Computed values

We ran DFT (r2SCAN) on tetragonal SrZnPF (P4/nmm) and found that its volumetric mass density is 4.64 g/cm3, its energy relative to competing phases is -8 meV atom⁻¹ and its cohesive energy E$_{c}$ is 4.00 eV atom⁻¹.
We ran DFT (r2SCAN) on tetragonal ScMgAg (P4/nmm) and found that its V/N is 20 Å³/atom.
When tetragonal KReO$_{2}$F$_{4}$ (P$\bar{4}$2$_{1}$m) is calculated with hybrid DFT (HSE06), the theoretical smallest direct gap is 5.09 eV.
When Pb2MnWO6 (R-3) is calculated with r²SCAN+U, the ΔE$_{f}$ is -1.9 eV atom⁻¹.